Relaxed structures from a DFT study of these cases:
- tetrakis(dimethylamido)hafnium adsorbed on a full inhibitor layer of pentanenitrile (bound by BuCN → C5H8N* + ½ H2; 2.7 per nm²) on bare W(110)
- the reaction Hf(NMe2)4 → C8H23HfN4* + H* (by C-H scission; Hf(NMe2)4 = tetrakis(dimethylamido)hafnium) at a full inhibitor layer of pentanenitrile (bound by BuCN → C5H8N* + ½ H2; 2.7 per nm²) on bare W(110)
- the reaction [C5H8N]* + Hf(NMe2)4 → NMe2* + [C5H8N]Hf(NMe2)3* (Hf(NMe2)4 = tetrakis(dimethylamido)hafnium) at a full inhibitor layer of pentanenitrile (bound by BuCN → C5H8N* + ½ H2; 2.7 per nm²) on bare W(110)
- the reaction Hf(NMe2)4 → Hf(NMe2)3* + NMe2* (Hf(NMe2)4 = tetrakis(dimethylamido)hafnium) at a full inhibitor layer of pentanenitrile (bound by BuCN → C5H8N* + ½ H2; 2.7 per nm²) on bare W(110)
- tetrakis(dimethylamido)hafnium adsorbed on a full inhibitor layer of pentanenitrile (bound by BuCN → C5H8N* + ½ H2; 2.7 per nm²), less one molecule per cell, on bare W(110)
- the reaction Hf(NMe2)4 → C8H23HfN4* + H* (by C-H scission; Hf(NMe2)4 = tetrakis(dimethylamido)hafnium) at a full inhibitor layer of pentanenitrile (bound by BuCN → C5H8N* + ½ H2; 2.7 per nm²), less one molecule per cell, on bare W(110)

They can include metastable forms and reference structures, such as a clean host or a free molecule. Learned potentials proposed many of the starting structures, and made any amorphous part.

A slab (C20H32N4W84), relaxed in r2SCAN+rVV10 with the first 42 atoms held:
140
Lattice="12.9382 0 0 -5.9863 11.47 0 0 0 25" pbc="T T F"
W 3.862 0.273 6
W 11.586 0.819 6
W 6.373 1.365 6
W 1.159 1.912 6
W 8.883 2.458 6
W 3.669 3.004 6
W -1.545 3.55 6
W 6.179 4.096 6
W 0.965 4.643 6
W 8.69 5.189 6
W 3.476 5.735 6
W -1.738 6.281 6
W 5.986 6.827 6
W 0.772 7.374 6
W 8.497 7.92 6
W 3.283 8.466 6
W -1.931 9.012 6
W 5.793 9.558 6
W 0.579 10.104 6
W -4.635 10.651 6
W 3.09 11.197 6
W 0 0 8.235
W 7.724 0.546 8.235
W 2.51 1.092 8.235
W 10.235 1.639 8.235
W 5.021 2.185 8.235
W -0.193 2.731 8.235
W 7.531 3.277 8.235
W 2.317 3.823 8.235
W 10.042 4.37 8.235
W 4.828 4.916 8.235
W -0.386 5.462 8.235
W 7.338 6.008 8.235
W 2.124 6.554 8.235
W -3.09 7.101 8.235
W 4.635 7.647 8.235
W -0.579 8.193 8.235
W 7.145 8.739 8.235
W 1.931 9.285 8.235
W -3.283 9.832 8.235
W 4.441 10.378 8.235
W -0.772 10.924 8.235
W 6.372 1.348 10.442
W -1.767 6.262 10.427
W 5.817 9.566 10.449
W 3.875 0.269 10.488
W 11.598 0.82 10.488
W 1.157 1.916 10.512
W 8.889 2.485 10.478
W 3.675 3.005 10.466
W -1.537 3.559 10.483
W 6.18 4.099 10.481
W 0.943 4.641 10.47
W 8.679 5.211 10.474
W 3.454 5.721 10.491
W 5.98 6.829 10.502
W 0.768 7.375 10.472
W 8.497 7.924 10.486
W 3.294 8.475 10.474
W -1.915 9.015 10.488
W 0.597 10.12 10.472
W -4.63 10.632 10.458
W 3.096 11.199 10.468
W 7.707 0.584 12.635
W 2.476 1.06 12.604
W 10.21 1.689 12.609
W 5.06 2.2 12.624
W 7.555 3.321 12.588
W -0.435 5.481 12.603
W -3.047 7.076 12.631
W 4.632 7.641 12.644
W -0.555 8.216 12.585
W 4.486 10.355 12.619
W 2.327 3.838 12.718
W 7.298 5.991 12.727
W 2.136 6.627 12.655
W 7.149 8.808 12.661
W 1.916 9.289 12.676
W -3.216 9.841 12.73
W -0.005 0.04 12.762
W -0.19 2.714 12.764
W 10.058 4.378 12.827
W 4.851 4.912 12.768
W -0.804 10.883 12.793
N 3.349 2.318 13.909
N 1.286 5.307 13.901
N 8.171 7.397 13.9
N 2.756 10.631 13.929
C 9.516 0.296 14.113
C 4.006 3.49 14.231
C 0.493 4.22 14.243
C -3.956 8.466 14.213
H 5.93 0.238 14.404
H 5.042 7.828 14.721
H -0.701 1.963 14.799
C 5.676 5.664 14.791
H 6.763 5.898 14.839
C -1.984 10.465 14.843
C -0.332 0.895 14.854
H 10.595 3.341 15.142
C 10.394 4.421 15.065
H -2.834 11.116 15.065
C -0.727 11.226 15.229
H -1.152 6.101 15.339
H 1.732 1.486 15.351
C 4.982 6.902 15.361
H -1.402 8.438 15.357
C 10.034 0.6 15.504
H 5.583 10.56 15.513
H 6.318 3.756 15.567
H 8.321 4.01 15.552
H 3.931 6.723 15.589
C 11.493 0.173 15.682
H 9.93 1.667 15.724
C 4.205 3.827 15.689
C -0.021 4.29 15.676
C -1.333 5.094 15.743
C -3.527 8.642 15.652
C -2.116 9.203 15.698
H 5.039 0.666 15.795
C 0.9 0.923 15.769
C 5.554 4.505 15.799
H 8.767 5.687 15.808
H -0.019 10.595 15.768
C 9.131 4.66 15.889
H 3.399 4.5 16.009
H -4.745 11.372 15.955
H -0.19 3.299 16.098
H 9.413 0.064 16.232
H -3.591 7.685 16.179
H -4.215 9.333 16.156
H 4.138 2.926 16.309
H 0.74 4.787 16.289
H 5.478 7.266 16.273
H 11.727 0.327 16.745
H -1.857 9.438 16.739
H 0.66 1.356 16.751
H 5.741 4.864 16.821
H -1.557 5.238 16.81
H 9.305 4.453 16.956

A slab (C23H48HfN7W84), relaxed in r2SCAN+rVV10 with the first 42 atoms held:
163
Lattice="12.9382 0 0 -5.9863 11.47 0 0 0 27.5" pbc="T T F"
W 3.862 0.273 6
W 11.586 0.819 6
W 6.373 1.365 6
W 1.159 1.912 6
W 8.883 2.458 6
W 3.669 3.004 6
W -1.545 3.55 6
W 6.179 4.096 6
W 0.965 4.643 6
W 8.69 5.189 6
W 3.476 5.735 6
W -1.738 6.281 6
W 5.986 6.827 6
W 0.772 7.374 6
W 8.497 7.92 6
W 3.283 8.466 6
W -1.931 9.012 6
W 5.793 9.558 6
W 0.579 10.104 6
W -4.635 10.651 6
W 3.09 11.197 6
W 0 0 8.235
W 7.724 0.546 8.235
W 2.51 1.092 8.235
W 10.235 1.639 8.235
W 5.021 2.185 8.235
W -0.193 2.731 8.235
W 7.531 3.277 8.235
W 2.317 3.823 8.235
W 10.042 4.37 8.235
W 4.828 4.916 8.235
W -0.386 5.462 8.235
W 7.338 6.008 8.235
W 2.124 6.554 8.235
W -3.09 7.101 8.235
W 4.635 7.647 8.235
W -0.579 8.193 8.235
W 7.145 8.739 8.235
W 1.931 9.285 8.235
W -3.283 9.832 8.235
W 4.441 10.378 8.235
W -0.772 10.924 8.235
W -1.722 6.275 10.445
W 3.866 0.274 10.493
W 11.59 0.814 10.485
W 6.36 1.354 10.457
W 1.145 1.913 10.5
W 8.867 2.461 10.462
W 3.672 3.012 10.477
W -1.546 3.552 10.465
W 6.18 4.094 10.471
W 0.946 4.634 10.467
W 8.704 5.207 10.463
W 3.477 5.743 10.499
W 5.987 6.837 10.495
W 0.782 7.379 10.476
W 8.508 7.935 10.477
W 3.295 8.475 10.483
W -1.915 9.016 10.494
W 5.807 9.553 10.46
W 0.589 10.117 10.483
W -4.63 10.639 10.464
W 3.087 11.193 10.471
W 7.685 0.574 12.641
W 2.48 1.095 12.612
W 10.188 1.686 12.606
W 7.542 3.32 12.604
W 10.05 4.362 12.604
W -0.398 5.432 12.621
W 7.371 5.991 12.63
W 2.109 6.586 12.614
W -3.022 7.085 12.636
W -0.533 8.188 12.615
W 4.471 10.366 12.603
W -0.018 0.062 12.747
W 5.057 2.216 12.65
W -0.238 2.708 12.722
W 2.274 3.863 12.661
W 4.813 4.951 12.74
W 7.166 8.805 12.659
W 1.931 9.281 12.686
W -3.245 9.835 12.733
W 4.627 7.574 12.793
W -0.826 10.878 12.791
N 3.324 2.386 13.916
N 8.122 7.323 13.927
N 2.765 10.634 13.956
C 9.501 0.318 14.098
C 3.937 3.597 14.202
C -3.998 8.404 14.21
H 5.861 0.246 14.421
H 5.069 8.559 14.437
C -0.296 1.044 14.834
C 4.838 6.268 14.839
C -2.037 10.433 14.824
H -0.558 2.153 14.856
H 5.821 5.827 15.044
H -2.914 11.054 15.026
H -0.611 5.237 15.052
C 4.92 7.733 15.244
C -0.821 11.247 15.234
H 1.817 1.416 15.349
H 8.155 3.563 15.288
H -1.432 8.412 15.333
C 10.045 0.757 15.443
H 2.792 5.812 15.421
H 9.955 1.847 15.544
H 5.613 10.736 15.514
C 3.99 4.037 15.649
C -3.557 8.593 15.646
C 11.504 0.352 15.651
C 0.94 0.902 15.736
H 8.992 5.047 15.745
C 3.815 5.545 15.725
C -2.149 9.169 15.681
H 4.896 0.696 15.765
H 5.817 7.941 15.838
H 4.025 8.058 15.773
H -0.117 10.653 15.819
H -1.832 6.173 15.927
H -4.801 11.313 15.854
C -0.851 5.702 16.041
H 4.965 3.763 16.073
C 8.289 4.291 16.117
H 9.431 0.316 16.239
H 3.221 3.513 16.226
H -0.103 6.497 16.198
H -3.609 7.632 16.172
H -4.245 9.275 16.162
H 0.819 3.69 16.302
H 7.317 4.793 16.26
H 11.725 0.528 16.713
H 0.739 1.294 16.743
H -1.884 9.406 16.72
H 3.94 5.871 16.767
H 7.688 1.867 16.999
N -0.843 4.722 17.09
C 0.476 4.149 17.243
N 8.758 3.66 17.323
H 1.22 4.917 17.51
C 7.844 2.636 17.773
H 6.853 3.055 18.009
H 0.485 3.383 18.022
Hf 10.412 4.436 18.239
H 11.077 1.861 18.277
H 8.302 7.665 18.41
H -2.257 8.197 18.63
H 8.222 2.142 18.672
H 7.756 6.003 18.706
N -3.11 6.275 18.876
C 8.473 6.764 19.02
H -1.118 6.917 19.077
C -2.135 7.286 19.236
C 11.203 1.939 19.368
H -0.698 1.647 19.591
H 10.538 1.184 19.814
N 10.894 3.281 19.819
H 8.248 7.034 20.062
H -2.227 7.583 20.291
C 11.036 3.45 21.243
H -2.154 4.473 21.526
H -0.874 3.245 21.576
H 10.373 2.77 21.8

A slab (C23H48HfN7W84), relaxed in r2SCAN+rVV10 with the first 42 atoms held:
163
Lattice="12.9382 0 0 -5.9863 11.47 0 0 0 27.5" pbc="T T F"
W 3.862 0.273 6
W 11.586 0.819 6
W 6.373 1.365 6
W 1.159 1.912 6
W 8.883 2.458 6
W 3.669 3.004 6
W -1.545 3.55 6
W 6.179 4.096 6
W 0.965 4.643 6
W 8.69 5.189 6
W 3.476 5.735 6
W -1.738 6.281 6
W 5.986 6.827 6
W 0.772 7.374 6
W 8.497 7.92 6
W 3.283 8.466 6
W -1.931 9.012 6
W 5.793 9.558 6
W 0.579 10.104 6
W -4.635 10.651 6
W 3.09 11.197 6
W 0 0 8.235
W 7.724 0.546 8.235
W 2.51 1.092 8.235
W 10.235 1.639 8.235
W 5.021 2.185 8.235
W -0.193 2.731 8.235
W 7.531 3.277 8.235
W 2.317 3.823 8.235
W 10.042 4.37 8.235
W 4.828 4.916 8.235
W -0.386 5.462 8.235
W 7.338 6.008 8.235
W 2.124 6.554 8.235
W -3.09 7.101 8.235
W 4.635 7.647 8.235
W -0.579 8.193 8.235
W 7.145 8.739 8.235
W 1.931 9.285 8.235
W -3.283 9.832 8.235
W 4.441 10.378 8.235
W -0.772 10.924 8.235
W -1.723 6.275 10.444
W 3.866 0.274 10.493
W 11.589 0.814 10.484
W 6.36 1.354 10.458
W 1.146 1.913 10.499
W 8.867 2.461 10.462
W 3.672 3.013 10.478
W -1.546 3.551 10.464
W 6.181 4.094 10.471
W 0.946 4.634 10.467
W 8.704 5.207 10.464
W 3.477 5.742 10.499
W 5.987 6.836 10.495
W 0.782 7.38 10.476
W 8.508 7.934 10.478
W 3.295 8.475 10.483
W -1.916 9.017 10.495
W 5.807 9.553 10.46
W 0.589 10.117 10.483
W -4.631 10.639 10.464
W 3.087 11.193 10.471
W 7.686 0.572 12.64
W 2.48 1.094 12.612
W 10.188 1.685 12.605
W 5.056 2.217 12.65
W 7.542 3.32 12.605
W 10.051 4.363 12.604
W -0.399 5.432 12.619
W 7.369 5.992 12.631
W 2.109 6.587 12.614
W -3.022 7.087 12.638
W -0.533 8.189 12.615
W 4.471 10.366 12.601
W -0.018 0.063 12.746
W -0.238 2.707 12.723
W 2.275 3.863 12.66
W 4.814 4.951 12.741
W 7.166 8.806 12.659
W 1.932 9.281 12.685
W -3.245 9.835 12.735
W 4.627 7.573 12.791
W -0.826 10.878 12.792
N 3.323 2.387 13.915
N 8.123 7.321 13.929
N 2.766 10.632 13.957
C 9.503 0.316 14.098
C 3.933 3.599 14.204
C -4.002 8.405 14.213
H 5.868 0.236 14.425
H 5.068 8.559 14.436
C -0.296 1.054 14.828
H -0.564 2.163 14.846
C 4.836 6.268 14.84
C -2.04 10.437 14.826
H 5.818 5.826 15.048
H -2.913 11.063 15.029
H -0.63 5.218 15.069
C 4.919 7.734 15.243
C -0.819 11.244 15.236
H 1.816 1.436 15.341
H 8.13 3.533 15.254
H -1.441 8.414 15.34
C 10.045 0.756 15.444
H 2.786 5.82 15.416
H 9.945 1.844 15.549
H 5.621 10.745 15.518
C 11.507 0.361 15.65
C 0.94 0.923 15.731
C 3.978 4.041 15.651
H 8.926 5.029 15.749
C 3.808 5.55 15.723
C -3.566 8.602 15.65
C -2.157 9.175 15.685
H 4.904 0.695 15.765
H 5.816 7.943 15.837
H 4.024 8.06 15.772
H -0.12 10.646 15.822
H -1.895 6.124 15.913
H -4.798 11.335 15.857
C -0.903 5.682 16.049
H 4.948 3.763 16.083
C 8.241 4.247 16.1
H 9.436 0.305 16.238
H 3.201 3.521 16.223
H 7.255 4.719 16.249
H -0.183 6.5 16.215
H -3.622 7.645 16.184
H -4.253 9.29 16.159
H 0.81 3.711 16.349
H 11.727 0.544 16.711
H 0.737 1.322 16.735
H -1.892 9.414 16.723
H 3.931 5.877 16.766
H 7.68 1.798 16.939
N -0.885 4.71 17.108
N 8.721 3.602 17.295
C 0.446 4.172 17.281
H 1.168 4.96 17.549
C 7.824 2.555 17.727
H 6.826 2.954 17.97
H 0.465 3.414 18.068
Hf 10.357 4.402 18.228
H 11.125 1.835 18.315
H 8.128 7.533 18.386
H 8.211 2.052 18.616
H -2.471 8.199 18.574
H 7.673 5.853 18.733
N -3.204 6.234 18.847
C 8.358 6.657 19.012
H -1.246 6.988 18.988
C -2.278 7.299 19.177
C 11.191 1.931 19.41
H -0.713 1.682 19.689
H 10.533 1.157 19.833
N 10.809 3.265 19.829
H 8.144 6.94 20.053
H -2.356 7.593 20.234
C 10.855 3.442 21.26
H 10.561 4.46 21.521
H -1.074 3.265 21.658
H 10.176 2.748 21.777

A slab (C15H24N3W84), relaxed in r2SCAN+rVV10 with the first 42 atoms held:
126
Lattice="12.9382 0 0 -5.9863 11.47 0 0 0 25" pbc="T T F"
W 3.862 0.273 6
W 11.586 0.819 6
W 6.373 1.365 6
W 1.159 1.912 6
W 8.883 2.458 6
W 3.669 3.004 6
W -1.545 3.55 6
W 6.179 4.096 6
W 0.965 4.643 6
W 8.69 5.189 6
W 3.476 5.735 6
W -1.738 6.281 6
W 5.986 6.827 6
W 0.772 7.374 6
W 8.497 7.92 6
W 3.283 8.466 6
W -1.931 9.012 6
W 5.793 9.558 6
W 0.579 10.104 6
W -4.635 10.651 6
W 3.09 11.197 6
W 0 0 8.235
W 7.724 0.546 8.235
W 2.51 1.092 8.235
W 10.235 1.639 8.235
W 5.021 2.185 8.235
W -0.193 2.731 8.235
W 7.531 3.277 8.235
W 2.317 3.823 8.235
W 10.042 4.37 8.235
W 4.828 4.916 8.235
W -0.386 5.462 8.235
W 7.338 6.008 8.235
W 2.124 6.554 8.235
W -3.09 7.101 8.235
W 4.635 7.647 8.235
W -0.579 8.193 8.235
W 7.145 8.739 8.235
W 1.931 9.285 8.235
W -3.283 9.832 8.235
W 4.441 10.378 8.235
W -0.772 10.924 8.235
W -1.725 6.274 10.446
W 3.866 0.272 10.493
W 11.591 0.816 10.485
W 6.36 1.352 10.456
W 1.147 1.912 10.499
W 8.868 2.464 10.463
W 3.675 3.011 10.475
W -1.546 3.552 10.463
W 6.181 4.094 10.469
W 0.946 4.633 10.463
W 8.703 5.207 10.469
W 3.477 5.743 10.498
W 5.987 6.836 10.496
W 0.783 7.381 10.475
W 8.506 7.935 10.477
W 3.294 8.475 10.482
W -1.916 9.016 10.496
W 5.806 9.553 10.458
W 0.588 10.116 10.484
W -4.632 10.639 10.464
W 3.088 11.194 10.47
W 7.682 0.574 12.639
W 2.482 1.092 12.613
W 10.185 1.689 12.602
W 5.058 2.215 12.646
W 7.543 3.322 12.6
W 10.052 4.364 12.623
W -0.398 5.429 12.599
W 7.37 5.985 12.642
W 2.107 6.586 12.616
W -3.019 7.085 12.642
W -0.53 8.184 12.621
W 4.472 10.367 12.602
W -0.018 0.067 12.747
W -0.239 2.715 12.73
W 2.271 3.863 12.656
W 4.815 4.95 12.739
W 7.166 8.802 12.655
W 1.934 9.282 12.684
W -3.246 9.835 12.736
W 4.627 7.572 12.792
W -0.828 10.872 12.794
N 3.329 2.386 13.909
N 8.115 7.327 13.924
N 2.766 10.633 13.957
C 9.501 0.319 14.089
C 3.929 3.603 14.198
C -4.008 8.406 14.211
H 5.857 0.236 14.426
H 5.061 8.565 14.425
C -0.304 1.095 14.814
H -0.586 2.203 14.796
C 4.839 6.271 14.839
C -2.04 10.42 14.83
H -2.915 11.045 15.033
H 5.818 5.825 15.056
C 4.922 7.738 15.236
C -0.818 11.226 15.238
H 1.81 1.492 15.31
C 10.033 0.8 15.424
H 2.783 5.838 15.395
H -1.453 8.386 15.351
H 9.925 1.89 15.481
C 3.956 4.05 15.644
C -3.575 8.598 15.649
H 5.627 10.81 15.582
C 11.497 0.429 15.661
C 0.926 1.027 15.735
C 3.798 5.56 15.712
C -2.161 9.156 15.69
H 4.905 0.67 15.78
H 5.822 7.953 15.821
H 4.029 8.065 15.769
H -0.112 10.625 15.811
H -4.825 11.452 15.957
H 4.915 3.764 16.094
H 9.416 0.379 16.229
H 3.163 3.541 16.202
H -3.642 7.639 16.174
H -4.259 9.295 16.15
H 11.702 0.671 16.713
H 0.719 1.519 16.696
H -1.902 9.396 16.73
H 3.912 5.886 16.755

A slab (C23H48HfN7W84), relaxed in r2SCAN+rVV10 with the first 42 atoms held:
163
Lattice="12.9382 0 0 -5.9863 11.47 0 0 0 27.5" pbc="T T F"
W 3.862 0.273 6
W 11.586 0.819 6
W 6.373 1.365 6
W 1.159 1.912 6
W 8.883 2.458 6
W 3.669 3.004 6
W -1.545 3.55 6
W 6.179 4.096 6
W 0.965 4.643 6
W 8.69 5.189 6
W 3.476 5.735 6
W -1.738 6.281 6
W 5.986 6.827 6
W 0.772 7.374 6
W 8.497 7.92 6
W 3.283 8.466 6
W -1.931 9.012 6
W 5.793 9.558 6
W 0.579 10.104 6
W -4.635 10.651 6
W 3.09 11.197 6
W 0 0 8.235
W 7.724 0.546 8.235
W 2.51 1.092 8.235
W 10.235 1.639 8.235
W 5.021 2.185 8.235
W -0.193 2.731 8.235
W 7.531 3.277 8.235
W 2.317 3.823 8.235
W 10.042 4.37 8.235
W 4.828 4.916 8.235
W -0.386 5.462 8.235
W 7.338 6.008 8.235
W 2.124 6.554 8.235
W -3.09 7.101 8.235
W 4.635 7.647 8.235
W -0.579 8.193 8.235
W 7.145 8.739 8.235
W 1.931 9.285 8.235
W -3.283 9.832 8.235
W 4.441 10.378 8.235
W -0.772 10.924 8.235
W 3.863 0.276 10.492
W 11.591 0.808 10.472
W 6.361 1.349 10.455
W 1.145 1.915 10.502
W 8.868 2.471 10.458
W 3.672 3.016 10.475
W -1.534 3.557 10.476
W 6.181 4.097 10.465
W 0.953 4.641 10.461
W 8.695 5.217 10.458
W 3.483 5.744 10.498
W -1.728 6.262 10.465
W 5.987 6.84 10.492
W 0.781 7.373 10.48
W 8.51 7.937 10.476
W 3.296 8.479 10.476
W -1.918 9.016 10.495
W 5.807 9.556 10.457
W 0.588 10.121 10.475
W -4.63 10.643 10.466
W 3.085 11.191 10.47
W 7.702 0.59 12.645
W 2.475 1.095 12.612
W 10.175 1.681 12.602
W 5.056 2.221 12.64
W 7.534 3.316 12.588
W 7.371 5.981 12.622
W 2.127 6.62 12.626
W -0.515 8.24 12.614
W 7.18 8.806 12.646
W 4.478 10.387 12.601
W -0.198 2.706 12.697
W 2.275 3.859 12.658
W 10.039 4.375 12.702
W 4.819 4.963 12.735
W -0.405 5.464 12.726
W -3.023 7.098 12.675
W 1.948 9.309 12.688
W -3.229 9.837 12.739
W -0.014 0.055 12.759
W 4.625 7.583 12.789
W -0.817 10.881 12.797
H 10.903 2.962 13.743
H 0.485 6.782 13.726
N 3.328 2.401 13.904
N 8.082 7.35 13.927
N 2.777 10.648 13.966
C 9.534 0.319 14.135
C 3.961 3.601 14.193
C -4.025 8.428 14.209
H 5.851 0.27 14.422
C -2.121 5.368 14.379
H 5.083 8.567 14.421
H -0.975 5.58 14.541
C 4.919 6.265 14.838
C -2.061 10.476 14.834
C -0.255 1.026 14.864
H -0.486 2.133 14.883
H 5.918 5.865 15.05
H -2.894 11.148 15.041
C 4.933 7.738 15.228
C -0.793 11.215 15.233
H 1.862 1.398 15.336
H 2.9 5.815 15.437
H -1.507 8.461 15.43
C 10.067 0.683 15.508
H 8.256 5.438 15.495
H 8.983 3.819 15.578
C 4.054 4.022 15.643
C -3.64 8.67 15.647
H 5.69 10.726 15.592
C 11.55 0.341 15.698
H 9.919 1.753 15.683
N -2.561 5.42 15.676
C 3.916 5.531 15.734
H 4.017 8.035 15.74
C -2.231 9.237 15.72
H -0.084 10.565 15.746
H 4.978 0.635 15.834
C 0.991 0.899 15.752
H 5.81 7.986 15.837
C 9.058 4.848 15.949
H -4.75 11.316 15.903
H 5.028 3.714 16.047
H 1.155 7.218 16.079
H -4.349 9.363 16.117
H 3.278 3.515 16.229
H -3.71 7.728 16.199
H 9.49 0.144 16.272
H 0.549 5.581 16.315
H 0.808 1.328 16.747
H 11.764 0.557 16.757
H 4.058 5.849 16.777
H -2.01 9.505 16.763
C 0.832 6.5 16.851
H 8.875 4.826 17.038
H 1.704 6.259 17.476
Hf -1.938 5.894 17.622
H 7.753 6.807 17.643
N -0.267 7.019 17.639
H 0.387 9.019 17.565
H 0.511 3.997 18.058
H -0.307 2.434 18.18
C 0.088 8.254 18.296
N -1.54 4.111 18.528
C -0.258 3.447 18.606
C 8.137 7.059 18.633
H 10.234 2.356 18.737
N -3.394 6.755 18.735
H 7.942 8.128 18.801
H -0.755 8.649 18.865
H 0.935 8.116 18.985
C 10.377 3.341 19.209
H 9.417 3.863 19.194
H 7.549 6.5 19.377
H 0.084 3.343 19.648
H -1.811 6.76 20.134
C -2.871 7.042 20.061
H 10.64 3.161 20.263
H -2.94 8.111 20.308
H 9.533 6.479 20.84
